## monoclinic Ag3AuIn4N4I4 [#5]
PBE results
minimum distance from Au to its nearest neighbors: 2.100 Å
maximum distance from Au to its first-shell neighbors: 2.100 Å

## trigonal AuSbPBr [#156], at p = 0.5 GPa
PBE+D3(BJ) results
remark: doubtful
minimum distance from Au to its nearest neighbors: 2.209 Å